compound, case, theory, remark, result
"HI bound to hydroxylated monoclinic HfO2(-111), areal OH densities: terminal 2.3/nm², bridging 2.3/nm²", "molecular adsorption, coverage 0.76 nm⁻²", ωB97M-V//r2SCAN+rVV10, "not checked against measurements; at best metastable, as a reacted form is lower in r2SCAN+rVV10", "electronic adsorption energy ΔE_ads, exothermic negative -0.58 eV"
SiH4 on GaN(10-10) capped by one F per surface Ga and one H per surface N, "molecular adsorption, coverage 1.01 nm⁻²", r2SCAN+rVV10, not checked against measurements, "electronic adsorption energy ΔE_ads, exothermic negative -0.32 eV"
SiH4 adsorption on chlorinated rutile-phase TiO2(110) (2.6 Cl_t and 2.6 Cl_br per nm²), "molecular adsorption, coverage 0.87 nm⁻²", rev-vdW-DF2//r2SCAN+rVV10, "not checked against measurements; depends on the slab's thickness; at best metastable, as a reacted form is lower in r2SCAN+rVV10", "electronic adsorption energy ΔE_ads, exothermic negative -0.48 eV"
BH3 adsorbed on the Cu (111) facet, -, r2SCAN+rVV10//rev-vdW-DF2, the same calculation in rev-vdW-DF2 missed its lab check, adsorbate binding energy (negative = attractive) -1.79 eV
"Hf(NMe2)4 adsorbed on Ru(0001), with a full layer of H in fcc hollows", "coverage 0.99 per nm², intact", r2SCAN+rVV10, "not checked against measurements; partly dissociated, with a bond stretched by over 18%; a bond of the surface opens", "electronic adsorption energy ΔE_ads, exothermic negative -1.61 eV"
"neopentane adsorbed on hydroxylated α-Al2O3(0001), with 15.3 bridging OH per nm²", "molecular adsorption, coverage 0.73 nm⁻²", rev-vdW-DF2//r2SCAN+rVV10, not checked against measurements, "electronic adsorption energy ΔE_ads, exothermic negative -0.34 eV"
"HCl adsorbed on the clean, buckled-dimer Si(100)-p(2×2) surface", "molecular adsorption, coverage 0.85 nm⁻²", RPBE-D3//r2SCAN+rVV10, "the same calculation in r2SCAN+rVV10 missed its lab check; at best metastable, as a reacted form is lower in r2SCAN+rVV10", "electronic adsorption energy ΔE_ads, exothermic negative -0.32 eV"
substrate-free MoS2 monolayer with sulfur vacancies on 1/16 of its top-face S sites and adsorbed HBr, "molecular adsorption, coverage 0.72 nm⁻²", rev-vdW-DF2//r2SCAN+rVV10, not checked against measurements, "electronic adsorption energy ΔE_ads, exothermic negative -0.26 eV"
surface-bound F atom on Al-terminated Al3Ti(110), -, RPBE//rev-vdW-DF2, the same calculation in rev-vdW-DF2 missed its lab check, adsorbate binding energy (negative = attractive) -4.92 eV; E_form using HF gas and H2 gas as references -1.24 eV
BuNH2 adsorbed on bare Mo(110), "molecular adsorption, coverage 0.89 nm⁻²", vdW-DF2, the same calculation in r2SCAN+rVV10 missed its lab check, "electronic adsorption energy ΔE_ads, exothermic negative -1.14 eV"
SiH2Cl2 adsorbed on Ni-terminated δ-Ni2Si(100) (axes b < a < c) precovered with 2.9 CH2CHCH2 per nm², 1.05 nm² surface supercell, r2SCAN+rVV10//rev-vdW-DF2, "the same calculation in rev-vdW-DF2 missed its lab check on clean surfaces; the layer rearranges into a higher form than its reference, and a lower one may exist", adsorbate binding energy (negative = attractive) -1.56 eV
"adsorbed SiH3 on alpha-quartz SiO2(0001), 9.7 geminal SiOH/nm²", "molecular adsorption, coverage 0.70 nm⁻²", rev-vdW-DF2//r2SCAN+rVV10, the same calculation in r2SCAN+rVV10 missed its lab check, "electronic adsorption energy ΔE_ads, exothermic negative -0.16 eV"
"H2O2 adsorbate on an unpassivated Si0.5Ge0.5(100) substrate, p(2×2) buckled-dimer reconstruction", "molecular adsorption, coverage 0.82 nm⁻²", rev-vdW-DF2//r2SCAN+rVV10, "the same calculation in r2SCAN+rVV10 missed its lab check; one random arrangement of the alloy; at best metastable, as a reacted form is lower in r2SCAN+rVV10", "electronic adsorption energy ΔE_ads, exothermic negative -0.81 eV"
"SiCl4 adsorbed on bare Ge(100), with buckled dimers (p(2×2))", "coverage 0.78 per nm², intact", RPA+rSE@PBEsol//r2SCAN+rVV10, "not checked against measurements; at best metastable, as a reacted form is lower in r2SCAN+rVV10", "electronic adsorption energy ΔE_ads, exothermic negative -0.42 eV"
Ti(CH3)Cl3 adsorbed on the N/Ti-terminated TiN(100) surface, -, rev-vdW-DF2, this method missed its lab check, "adsorbate binding energy (negative = attractive) -3.45 eV; formation energy (reference phases: Ti(s), CH4(g), HCl(g), H2(g)) -6.38 eV"
NH2 adsorption complex on an isolated two-dimensional WSe2 single layer, "molecular adsorption, coverage 0.66 nm⁻²", HSE06-D3//r2SCAN+rVV10, not checked against measurements, "electronic adsorption energy ΔE_ads, exothermic negative -0.23 eV"
AlH3(N(CH3)3) adsorbed on Al/Ni-terminated NiAl(110) precovered with 1.2 iPr-amd per nm², "1.64 nm² cell, iPr-amd: N,N'-diisopropylacetamidinate", r2SCAN+rVV10//rev-vdW-DF2, the same calculation in rev-vdW-DF2 missed its lab check on clean surfaces, adsorbate binding energy (negative = attractive) -1.93 eV
ZrCl4 on the bare (111) surface of bixbyite Y2O3, "molecular adsorption, coverage 0.52 nm⁻²", HSE06-D3//r2SCAN+rVV10, not checked against measurements, "electronic adsorption energy ΔE_ads, exothermic negative -4.20 eV"
HCl adsorbate on a free graphene layer, "molecular adsorption, coverage 0.77 nm⁻²", RPA@PBEsol//r2SCAN+rVV10, not checked against measurements, "electronic adsorption energy ΔE_ads, exothermic negative -0.12 eV"
Rh(acac)3 adsorbed on Rh(111) precovered with 1.3 acac per nm², "1.57 nm² cell, acac: acetylacetonate", RPBE//rev-vdW-DF2, the same calculation in rev-vdW-DF2 missed its lab check on clean surfaces, adsorbate binding energy (negative = attractive) 2.71 eV; adsorption energy difference from the bare surface (positive if weaker) 1.16 eV
Cl* on Al-terminated RuAl(100) with CH3* preadsorbed at a coverage of 5.6 nm⁻², 1.07 nm² surface supercell, RPBE//rev-vdW-DF2, the same calculation in rev-vdW-DF2 missed its lab check on clean surfaces, adsorbate binding energy (negative = attractive) -3.21 eV; adsorption energy difference from the bare surface (positive if weaker) 0.70 eV
SiH(NMe2)3 adsorbed on bare monoclinic ZrO2(-111), "molecular adsorption, coverage 0.75 nm⁻²", HSE06-D3//r2SCAN+rVV10, not checked against measurements, "electronic adsorption energy ΔE_ads, exothermic negative -2.12 eV"
EtI adsorbed on β-Si3N4(0001) with 6.0 F and 6.0 NH per nm², "coverage 0.67 per nm², intact", rev-vdW-DF2//r2SCAN+rVV10, not checked against measurements, "electronic adsorption energy ΔE_ads, exothermic negative -0.39 eV"
Hacac adsorbed on Si-terminated IrSi(011) (axes b < a < c), Hacac: acetylacetone (enol), rev-vdW-DF2, this method missed its lab check, "adsorbate binding energy (negative = attractive) -1.73 eV; E_form (ref. CH4(g), H2O(g), H2(g)) 3.57 eV"